## rhombohedral Sc₂GeSe [R3̄m], neutral Se vacancy, 28-atom supercell, referenced to the pure elements
r²SCAN results
ΔEf: 4.69 eV

## monoclinic Ga₃In₄Sb₇ [Cm], neutral Ga vacancy (site 1 of 3), 42-atom supercell, referenced to the pure elements
GGA-PBEsol results
remark: doubtful
ΔEf: 2.12 eV

## monoclinic ZrHfS₂Se₂ [P2/m], neutral Hf vacancy (next to 2 S and 4 Se), 24-atom supercell, referenced to the pure elements
MS-PBEl results
remark: doubtful: it includes the strain energy of another functional's geometry
ΔEf: 6.64 eV

## trigonal AuMgBa [P31m], neutral Mg-on-Ba antisite defect, 27-atom supercell, referenced to the pure elements
MS1 results
remark: doubtful: it includes the strain energy of another functional's geometry
ΔEf: 0.53 eV

## tetragonal Co₂RhIr [I4̄m2], neutral Ir vacancy, 36-atom supercell, referenced to the pure elements
PET-OMat-S (machine-learned potential) results
ΔEf: 2.00 eV

## Ti₂CF₂, neutral Ti vacancy in a sheet, 45-atom supercell, referenced to the pure elements
HSE results
remark: doubtful: it includes the strain energy of another functional's geometry
ΔEf: 3.17 eV

## MgCd5Te6 [P-4m2], neutral Mg-on-Cd antisite (site 1 of 3), 24-atom cell, from the pure elements
r²SCAN+D3(BJ) results
ΔEf: -1.01 eV

## monoclinic ZnCdMgO₃ [C2/m], neutral Cd-on-Mg antisite defect, 36-atom supercell, referenced to the pure elements
GGA-PBEsol results
ΔEf: 3.35 eV

## hexagonal Mn₆BGe₂ [P6̄2m], neutral Mn vacancy (13-fold site), 27-atom supercell, referenced to the pure elements
MACE-MPA-0 (machine-learned potential) results
ΔEf: 0.92 eV

## tetragonal ScY₃La₁₂ [P4/mmm], neutral Y-on-La antisite defect (site 5 of 5), 32-atom supercell, referenced to the pure elements
r²SCAN+SOC results
remark: doubtful: it includes the strain energy of another functional's geometry
ΔEf: 0.09 eV

## rhombohedral Bi₄As₃ [R3̄m], neutral Bi vacancy (6-fold site), bismuth-rich, 28 atoms/cell
r²SCAN results
ΔEf: 0.14 eV

## tetragonal CuO [P4₂/mmc], neutral O vacancy, +1.5% biaxial (001) strain, 32-atom supercell, Cu-rich conditions
revTPSS results
remark: doubtful: it includes the strain energy of another functional's geometry
ΔEf: 0.91 eV

## Fe6CoNi [R-3m], neutral Ni-on-Fe antisite (next to 3 Co, 4 Fe and 1 Ni), 32-atom cell, from the pure elements
r²SCAN+rVV10 results
ΔEf: 0.48 eV

## TiSnTaS6 [Cm], neutral S interstitial, 27-atom cell, from the pure elements
SevenNet-0 (machine-learned potential) results
remark: doubtful: it includes the strain energy of another functional's geometry
ΔEf: 1.66 eV

## rhombohedral SnIn₂MnO₆ [R3̄], neutral Sn-on-In antisite defect, 30-atom supercell, referenced to the pure elements
r²SCAN results
remark: not the ground state
ΔEf: 1.36 eV

## Hf4O [R-3], neutral H interstitial, 30-atom cell, O-rich
SevenNet-0 (machine-learned potential) results
ΔEf: -0.54 eV

## monoclinic CdI₃ [C2], neutral interstitial Ar atom, cadmium-rich, 32 atoms/cell
r²SCAN results
ΔEf: 0.45 eV

## monoclinic NbTaK₂O₆ [Cm], neutral O vacancy (site 4 of 4), 30-atom supercell, referenced to the pure elements
r²SCAN results
ΔEf: 6.32 eV

## triclinic Sc₅TeSe₅ [P1̄], neutral Sc-on-Se antisite defect (site 1 of 3), 33-atom supercell, referenced to the pure elements
GGA-PBEsol results
ΔEf: 2.65 eV

## rhombohedral VNb₂Hf₂C₅ [R3̄m], neutral C vacancy (next to 6 Hf), 40-atom supercell, referenced to the pure elements
r²SCAN+SOC results
remark: doubtful: it includes the strain energy of another functional's geometry
ΔEf: 2.05 eV

## orthorhombic IrMo₃Ta₄ [Pmmm], neutral Ta vacancy (next to 2 Ir and 6 Mo), 32-atom supercell, referenced to the pure elements
GGA-PBEsol results
ΔEf: 4.47 eV

## Hf6CN2 [P-31m], neutral C interstitial, 27-atom cell, from the pure elements
HSE results
remark: doubtful: it includes the strain energy of another functional's geometry
ΔEf: -1.93 eV

## tetragonal AuCo₂Zr₂ [P4/mbm], neutral Zr vacancy, 30-atom supercell, referenced to the pure elements
MACE-MPA-0 (machine-learned potential) results
ΔEf: 3.50 eV

## Rh5PdSe8 [I-4m2], neutral Se-on-Rh antisite (4-fold site), 28-atom cell, from the pure elements
r²SCAN results
ΔEf: 1.73 eV

## triclinic Sn₃Ga₃Nb₁₀ [P1], neutral Ga vacancy (next to 2 Ga and 8 Nb), 32-atom supercell, referenced to the pure elements
HSE results
remark: doubtful: it includes the strain energy of another functional's geometry
ΔEf: 3.53 eV

## YScRhPt [P4mm], neutral Sc-on-Y antisite, 32-atom cell, from the pure elements
HSE results
remark: doubtful: it includes the strain energy of another functional's geometry
ΔEf: -0.15 eV

## Ga3Al3P5Sb [P3m1], neutral Ga vacancy (site 1 of 3), 36-atom cell, from the pure elements
r²SCAN results
ΔEf: 4.25 eV

## tetragonal PdIr₂Ti₃ [P4/mmm], neutral Pd-on-Ir antisite defect, 24-atom supercell, referenced to the pure elements
HSE results
remark: doubtful: it includes the strain energy of another functional's geometry
ΔEf: 0.77 eV

## tetragonal Al₄CN₂O [I4̄2m], neutral C vacancy, 40-atom supercell, referenced to the pure elements
r²SCAN+D4 results
ΔEf: 4.29 eV

## spinel Co₂NiS₄, neutral S-on-Ni antisite defect, 28-atom supercell, referenced to the pure elements
DFT-LDA results
remark: doubtful: it includes the strain energy of another functional's geometry
ΔEf: 2.41 eV

## rhombohedral SnPt₃Sr₂ [R3̄m], neutral interstitial H atom, 24-atom supercell, referenced to the pure elements
r²SCAN results
ΔEf: -0.03 eV

## tetragonal CuZrSc₄ [P4/mmm], neutral Sc-on-Zr antisite defect, 24-atom supercell, referenced to the pure elements
DFT-LDA results
remark: doubtful: it includes the strain energy of another functional's geometry
ΔEf: 0.08 eV